Computed values

r2SCAN+U gives LaCrSeO₆ in P3̄1c an O c-axis RMS displacement at 298 K of 0.088 angstrom and an rms thermal displacement of O atoms normal to the c axis at 298 K of 0.083 angstrom.